Relaxed structures from a DFT study of Cu(acac)2 adsorbed on Al-terminated θ-CuAl2(001) precovered with 2.7 C2H5 per nm²

They can include metastable forms and reference structures, such as a clean host or a free molecule. Learned potentials proposed many of the starting structures, and made any amorphous part.

A slab (Al80C20Cu31H39O4), relaxed in rev-vdW-DF2 with the first 60 atoms held:
174
Lattice="13.5152 0 0 0 13.5152 0 0 0 25" pbc="T T F"
Al 2.275 0.068 6
Al 5.474 0.428 6
Al 13.447 2.275 6
Al 3.131 2.635 6
Al 7.681 2.771 6
Al 10.88 3.131 6
Al 5.338 4.978 6
Al 8.537 5.338 6
Al 13.087 5.474 6
Al 2.771 5.834 6
Al 10.744 7.681 6
Al 0.428 8.041 6
Al 4.978 8.177 6
Al 8.177 8.537 6
Al 2.635 10.384 6
Al 5.834 10.744 6
Al 10.384 10.88 6
Al 0.068 11.24 6
Al 8.041 13.087 6
Al 11.24 13.447 6
Cu 0 0 7.218
Cu 9.461 1.352 7.218
Cu 5.406 2.703 7.218
Cu 1.352 4.055 7.218
Cu 10.812 5.406 7.218
Cu 6.758 6.758 7.218
Cu 2.703 8.109 7.218
Cu 12.164 9.461 7.218
Cu 8.109 10.812 7.218
Cu 4.055 12.164 7.218
Al 3.987 0.924 8.435
Al 7.186 1.284 8.435
Al 11.736 1.419 8.435
Al 1.419 1.779 8.435
Al 9.393 3.627 8.435
Al 12.591 3.987 8.435
Al 3.627 4.122 8.435
Al 6.826 4.482 8.435
Al 1.284 6.33 8.435
Al 4.482 6.69 8.435
Al 9.033 6.826 8.435
Al 12.232 7.186 8.435
Al 6.69 9.033 8.435
Al 9.889 9.393 8.435
Al 0.924 9.529 8.435
Al 4.122 9.889 8.435
Al 12.096 11.736 8.435
Al 1.779 12.096 8.435
Al 6.33 12.232 8.435
Al 9.529 12.591 8.435
Cu 0 0 9.653
Cu 9.461 1.352 9.653
Cu 5.406 2.703 9.653
Cu 1.352 4.055 9.653
Cu 10.812 5.406 9.653
Cu 6.758 6.758 9.653
Cu 2.703 8.109 9.653
Cu 12.164 9.461 9.653
Cu 8.109 10.812 9.653
Cu 4.055 12.164 9.653
Al 2.309 0.151 10.773
Al 13.412 2.304 10.768
Al 7.702 2.744 10.838
Al 8.557 5.32 10.836
Al 2.807 5.829 10.838
Al 10.729 7.713 10.836
Al 0.428 7.987 10.753
Al 5.009 8.176 10.776
Al 2.593 10.406 10.787
Al 5.874 10.713 10.767
Al 11.253 13.42 10.83
Al 5.528 0.422 10.856
Al 3.148 2.721 10.874
Al 10.858 3.165 10.855
Al 5.335 4.998 10.909
Al 13.095 5.437 10.884
Al 8.167 8.533 10.853
Al 10.389 10.835 10.878
Al 0.013 11.271 10.89
Al 8.089 13.071 10.852
Cu 13.513 0.008 12.122
Cu 5.351 2.684 12.086
Cu 1.328 4.045 12.116
Cu 2.765 8.127 12.063
Cu 4.092 12.184 12.104
Cu 9.52 1.385 12.169
Cu 10.877 5.412 12.176
Cu 6.761 6.745 12.168
Cu 12.166 9.502 12.158
Cu 8.175 10.727 12.186
Al 4.402 9.898 12.946
Al 1.529 1.729 13.03
Al 11.91 1.707 12.995
Al 7.119 4.411 13.023
Al 9.147 6.989 13.009
Al 12.48 7.202 13.013
Al 0.974 9.529 13.012
Al 1.815 12.047 13.011
Al 6.422 12.242 13.012
Al 9.805 12.53 13.032
Al 1.49 6.311 13.191
Al 4.029 0.831 13.322
Al 7.379 1.19 13.336
Al 4.694 7.256 13.411
Al 9.785 3.566 13.538
Al 10.056 9.598 13.548
Al 12.762 4.314 13.584
Al 7.051 8.901 13.563
Al 12.4 11.716 13.567
Al 3.262 3.917 13.711
Cu 5.798 2.819 14.363
O 2.74 5.606 14.408
O 4.524 0.597 15.05
C 3.712 6.517 15.1
H 2.329 8.226 15.113
O 7.231 1.341 15.226
O 4.136 3.538 15.287
H 0.237 0.406 15.51
C 12.9 11.902 15.53
C 9.708 3.648 15.557
C 13.109 4.658 15.554
H 0.303 5.497 15.648
C 6.893 8.746 15.579
C 10.305 9.561 15.557
H 11.386 7.66 15.656
H 12.449 9.08 15.681
H 0.353 11.402 15.71
H 12.009 0.369 15.819
H 8.974 2.871 15.823
H 8.267 5.283 15.774
C 2.909 7.604 15.814
H 6.004 8.114 15.754
H 1.073 3.077 15.909
H 9.959 5.811 15.853
H 5.842 10.635 15.882
H 10.677 3.334 15.981
H 12.163 5.018 15.995
H 7.739 8.176 15.998
C 11.476 8.697 16.031
H 9.369 9.153 15.965
H 10.383 10.587 15.951
C 12.957 13.349 16.017
C 9.271 4.996 16.136
C 4.468 5.761 16.123
H 12.156 11.346 16.119
H 9.153 13.264 16.105
C 4.729 0.055 16.198
C 4.599 4.428 16.238
H 7.588 10.742 16.151
H 3.136 12.154 16.213
C 7.187 0.542 16.267
H 12.927 2.61 16.314
C 0.122 3.451 16.332
C 6.712 10.088 16.288
H 3.592 8.273 16.36
H 2.214 7.146 16.541
C 6.006 0.004 16.784
C 8.512 0.217 16.878
H 4.912 6.368 16.916
C 3.539 12.951 16.864
H 2.741 0.19 16.964
H 6.185 3.191 17.021
H 11.528 8.627 17.132
H 13.144 13.421 17.104
H 9.031 1.139 17.188
H 9.224 4.983 17.24
H 0.319 3.694 17.392
C 5.299 3.75 17.375
H 6.548 9.978 17.376
H 6.094 12.957 17.713
H 8.424 13.049 17.731
H 3.775 12.53 17.849
H 4.629 3.021 17.858
H 5.632 4.48 18.123

A slab (Al80C10Cu30H25), relaxed in rev-vdW-DF2 with the first 60 atoms held:
145
Lattice="13.5152 0 0 0 13.5152 0 0 0 25" pbc="T T F"
Al 2.275 0.068 6
Al 5.474 0.428 6
Al 13.447 2.275 6
Al 3.131 2.635 6
Al 7.681 2.771 6
Al 10.88 3.131 6
Al 5.338 4.978 6
Al 8.537 5.338 6
Al 13.087 5.474 6
Al 2.771 5.834 6
Al 10.744 7.681 6
Al 0.428 8.041 6
Al 4.978 8.177 6
Al 8.177 8.537 6
Al 2.635 10.384 6
Al 5.834 10.744 6
Al 10.384 10.88 6
Al 0.068 11.24 6
Al 8.041 13.087 6
Al 11.24 13.447 6
Cu 0 0 7.218
Cu 9.461 1.352 7.218
Cu 5.406 2.703 7.218
Cu 1.352 4.055 7.218
Cu 10.812 5.406 7.218
Cu 6.758 6.758 7.218
Cu 2.703 8.109 7.218
Cu 12.164 9.461 7.218
Cu 8.109 10.812 7.218
Cu 4.055 12.164 7.218
Al 3.987 0.924 8.435
Al 7.186 1.284 8.435
Al 11.736 1.419 8.435
Al 1.419 1.779 8.435
Al 9.393 3.627 8.435
Al 12.591 3.987 8.435
Al 3.627 4.122 8.435
Al 6.826 4.482 8.435
Al 1.284 6.33 8.435
Al 4.482 6.69 8.435
Al 9.033 6.826 8.435
Al 12.232 7.186 8.435
Al 6.69 9.033 8.435
Al 9.889 9.393 8.435
Al 0.924 9.529 8.435
Al 4.122 9.889 8.435
Al 12.096 11.736 8.435
Al 1.779 12.096 8.435
Al 6.33 12.232 8.435
Al 9.529 12.591 8.435
Cu 0 0 9.653
Cu 9.461 1.352 9.653
Cu 5.406 2.703 9.653
Cu 1.352 4.055 9.653
Cu 10.812 5.406 9.653
Cu 6.758 6.758 9.653
Cu 2.703 8.109 9.653
Cu 12.164 9.461 9.653
Cu 8.109 10.812 9.653
Cu 4.055 12.164 9.653
Al 2.287 0.106 10.784
Al 5.527 0.421 10.81
Al 13.387 2.315 10.767
Al 3.131 2.638 10.817
Al 7.716 2.793 10.779
Al 5.371 4.979 10.849
Al 8.566 5.333 10.823
Al 2.811 5.827 10.796
Al 10.69 7.714 10.779
Al 0.397 7.995 10.775
Al 5.023 8.204 10.785
Al 2.599 10.404 10.811
Al 5.867 10.728 10.803
Al 11.244 13.398 10.809
Al 10.841 3.158 10.874
Al 13.06 5.426 10.892
Al 8.153 8.561 10.874
Al 10.375 10.841 10.867
Al 0.016 11.263 10.885
Al 8.081 13.066 10.859
Cu 13.507 0.005 12.111
Cu 9.499 1.354 12.141
Cu 5.42 2.712 12.131
Cu 1.335 4.07 12.127
Cu 6.796 6.751 12.138
Cu 2.733 8.134 12.109
Cu 4.084 12.16 12.115
Cu 10.819 5.363 12.184
Cu 12.139 9.51 12.153
Cu 8.141 10.766 12.199
Al 11.86 1.642 12.984
Al 7.1 4.385 12.995
Al 1.235 6.405 13.018
Al 9.144 7.02 13
Al 12.236 7.225 13.048
Al 4.38 9.821 12.966
Al 1.804 12.065 13.034
Al 9.771 12.537 13.019
Al 3.937 0.937 13.069
Al 7.213 1.266 13.084
Al 1.434 1.785 13.058
Al 3.642 4.199 13.075
Al 4.511 6.681 13.072
Al 0.945 9.56 13.05
Al 6.371 12.276 13.089
Al 9.678 3.493 13.542
Al 6.971 8.891 13.52
Al 12.365 11.726 13.54
Al 12.72 4.239 13.551
Al 10.03 9.644 13.559
C 13.091 4.508 15.522
C 6.8 8.77 15.527
C 12.77 12.057 15.498
H 0.288 12.443 15.549
H 11.815 0.513 15.608
C 9.675 3.421 15.557
H 0.273 5.356 15.637
C 10.3 9.613 15.562
H 1.107 2.954 15.743
H 11.112 7.578 15.682
H 5.907 8.137 15.691
H 12.356 8.848 15.673
H 8.966 2.609 15.806
H 5.747 10.662 15.838
H 10.656 3.097 15.938
H 8.239 5.046 15.882
H 10.549 10.618 15.93
H 12.155 4.821 16.014
H 9.932 5.555 15.993
H 7.649 8.206 15.95
C 11.344 8.6 16.036
H 9.321 9.364 15.998
H 12.985 2.404 16.143
H 7.499 10.772 16.092
H 12.774 11.105 16.055
C 11.817 13.063 16.15
C 0.153 3.266 16.207
C 9.239 4.728 16.224
C 6.624 10.117 16.232
H 10.773 12.708 16.155
H 11.402 8.541 17.137
H 12.094 13.286 17.195
H 0.362 3.438 17.276
H 9.193 4.642 17.323
H 6.47 10.005 17.318
